DD-r²SCAN run on α-quartz silicon(IV) oxide, (Sn(Si)–N(O)) defect complex, in its lowest form at each charge (remark: not checked against measurements) finished: lowest principal value of the elastic dipole (positive if it expands the crystal) (charge -1, Fermi level at the valence band top) = -0.6 eV, middle principal value of the elastic dipole (positive if it expands the crystal) (charge -1, Fermi level at the valence band top) = 4.1 eV, highest principal value of the elastic dipole (positive if it expands the crystal) (charge -1, Fermi level at the valence band top) = 9.0 eV
HSEsol run on 4H-carborundum (space group No. 186), (P(C)–Be(Si)) defect complex, in its lowest form at each charge (remark: the spin is unsure; not checked against measurements) finished: lowest principal value of the elastic dipole (positive if it expands the crystal) (charge +1, Fermi level at the valence band top) = -1.5 eV, middle principal value of the elastic dipole (positive if it expands the crystal) (charge +1, Fermi level at the valence band top) = 13.1 eV, highest principal value of the elastic dipole (positive if it expands the crystal) (charge +1, Fermi level at the valence band top) = 16.0 eV
DD-r²SCAN run on m-hafnium(IV) oxide, (V(O)–La(Hf)) defect complex, in its lowest form at each charge (remark: not checked against measurements) finished: lowest principal value of the elastic dipole (positive if it expands the crystal) (charge -1, Fermi level at the valence band top) = 5.6 eV, middle principal value of the elastic dipole (positive if it expands the crystal) (charge -1, Fermi level at the valence band top) = 15.0 eV, highest principal value of the elastic dipole (positive if it expands the crystal) (charge -1, Fermi level at the valence band top) = 22.1 eV
r2SCAN meta-GGA run on bromellite (beryllium monoxide), (V(O)–C(O)) defect complex, in the lowest form on its migration path (remark: a rival form or path lies close; not checked against measurements) finished: lowest principal value of the elastic dipole (positive if it expands the crystal) (charge -2, Fermi level at the valence band top) = 1.1 eV, middle principal value of the elastic dipole (positive if it expands the crystal) (charge -2, Fermi level at the valence band top) = 14.2 eV, highest principal value of the elastic dipole (positive if it expands the crystal) (charge -2, Fermi level at the valence band top) = 16.9 eV
HSE06 hybrid DFT run on beta-gallium sesquioxide (space group No. 12), (Zn(Ga)–Mg(Ga)) defect complex, in its lowest form at each charge (remark: the spin is unsure; the supercell may bias an open shell's anisotropy; not checked against measurements) finished: lowest principal value of the elastic dipole (positive if it expands the crystal) (charge 0) = 3.6 eV, middle principal value of the elastic dipole (positive if it expands the crystal) (charge 0) = 9.5 eV, highest principal value of the elastic dipole (positive if it expands the crystal) (charge 0) = 13.2 eV
DD-r²SCAN run on monoclinic ZrO2 (space group P21/c), Cl on O's site next to Y on Zr's site, in its lowest form at each charge (remark: not checked against measurements) finished: lowest principal value of the elastic dipole (positive if it expands the crystal) (charge 0) = 2.8 eV, middle principal value of the elastic dipole (positive if it expands the crystal) (charge 0) = 12.9 eV, highest principal value of the elastic dipole (positive if it expands the crystal) (charge 0) = 29.9 eV
r2SCAN meta-GGA run on hexagonal lanthanum sesquioxide, (N(O)–Ge(La)) defect complex, in its lowest form at each charge (remark: the supercell may bias an open shell's anisotropy; not checked against measurements) finished: lowest principal value of the elastic dipole (positive if it expands the crystal) (charge +3, Fermi level at the valence band top) = -7.0 eV, middle principal value of the elastic dipole (positive if it expands the crystal) (charge +3, Fermi level at the valence band top) = 1.4 eV, highest principal value of the elastic dipole (positive if it expands the crystal) (charge +3, Fermi level at the valence band top) = 8.9 eV
r2SCAN meta-GGA run on B4 zinc monoxide, Ni(i) defect, in the lowest form on its migration path (remark: a rival form or path lies close; the supercell may bias an open shell's anisotropy; not checked against measurements) finished: lowest principal value of the elastic dipole (positive if it expands the crystal) (charge +2, Fermi level at the valence band top) = 8.2 eV, middle principal value of the elastic dipole (positive if it expands the crystal) (charge +2, Fermi level at the valence band top) = 13.1 eV, highest principal value of the elastic dipole (positive if it expands the crystal) (charge +2, Fermi level at the valence band top) = 13.1 eV
r2SCAN meta-GGA run on wurtzite AlN (space group P63mc), Sc on Al's site next to a vacancy of N, in its lowest form at each charge (remark: not checked against measurements) finished: lowest principal value of the elastic dipole (positive if it expands the crystal) (charge -1, Fermi level at the valence band top) = 0.5 eV, middle principal value of the elastic dipole (positive if it expands the crystal) (charge -1, Fermi level at the valence band top) = 10.0 eV, highest principal value of the elastic dipole (positive if it expands the crystal) (charge -1, Fermi level at the valence band top) = 14.2 eV
r2SCAN meta-GGA run on sapphire (aluminum(III) oxide), (F(O)–Ca(Al)) defect complex, in its lowest form at each charge (remark: not checked against measurements) finished: lowest principal value of the elastic dipole (positive if it expands the crystal) (charge -2, Fermi level at the valence band top) = 9.1 eV, middle principal value of the elastic dipole (positive if it expands the crystal) (charge -2, Fermi level at the valence band top) = 37.1 eV, highest principal value of the elastic dipole (positive if it expands the crystal) (charge -2, Fermi level at the valence band top) = 41.5 eV
HSE06 hybrid DFT run on diamond cubic elemental silicon (space group No. 227), (B(Si)–Au(Si)) defect complex, in its lowest form at each charge finished: lowest principal value of the elastic dipole (positive if it expands the crystal) (charge +1, Fermi level at the valence band top) = -12.2 eV, middle principal value of the elastic dipole (positive if it expands the crystal) (charge +1, Fermi level at the valence band top) = -12.2 eV, highest principal value of the elastic dipole (positive if it expands the crystal) (charge +1, Fermi level at the valence band top) = -2.3 eV
HSEsol run on c-boron nitride, (Be(B)–Be(B)) defect complex, in its lowest form at each charge (remark: the pair may not be bound; not checked against measurements) finished: lowest principal value of the elastic dipole (positive if it expands the crystal) (charge -2, Fermi level at the valence band top) = 13.3 eV, middle principal value of the elastic dipole (positive if it expands the crystal) (charge -2, Fermi level at the valence band top) = 14.7 eV, highest principal value of the elastic dipole (positive if it expands the crystal) (charge -2, Fermi level at the valence band top) = 15.6 eV
r2SCAN meta-GGA run on diamond-cubic germanium, (S(Ge)–Bi(Ge)) defect complex, in its lowest form at each charge finished: lowest principal value of the elastic dipole (positive if it expands the crystal) (charge +1, Fermi level at the valence band top) = 3.8 eV, middle principal value of the elastic dipole (positive if it expands the crystal) (charge +1, Fermi level at the valence band top) = 3.8 eV, highest principal value of the elastic dipole (positive if it expands the crystal) (charge +1, Fermi level at the valence band top) = 14.3 eV
r2SCAN meta-GGA run on wurtzite gallium mononitride, (Mn(Ga)–F(N)) defect complex, in its lowest form at each charge (remark: not checked against measurements) finished: lowest principal value of the elastic dipole (positive if it expands the crystal) (charge +2, Fermi level at the valence band top) = 0.2 eV, middle principal value of the elastic dipole (positive if it expands the crystal) (charge +2, Fermi level at the valence band top) = 12.6 eV, highest principal value of the elastic dipole (positive if it expands the crystal) (charge +2, Fermi level at the valence band top) = 15.1 eV
HSE06 hybrid DFT run on zirconium(IV) silicate (ZrSiO4) (space group No. 141), (P(Si)–N(O)) defect complex, in its lowest form at each charge (remark: not checked against measurements) finished: lowest principal value of the elastic dipole (positive if it expands the crystal) (charge 0) = -3.9 eV, middle principal value of the elastic dipole (positive if it expands the crystal) (charge 0) = 0.2 eV, highest principal value of the elastic dipole (positive if it expands the crystal) (charge 0) = 0.6 eV
DD-r²SCAN run on β-trisilicon tetranitride, (V(Si)–C(Si)) defect complex, in its lowest form at each charge (remark: the spin is unsure; the supercell may bias an open shell's anisotropy; not checked against measurements) finished: lowest principal value of the elastic dipole (positive if it expands the crystal) (charge 0) = -13.5 eV, middle principal value of the elastic dipole (positive if it expands the crystal) (charge 0) = -11.2 eV, highest principal value of the elastic dipole (positive if it expands the crystal) (charge 0) = 15.4 eV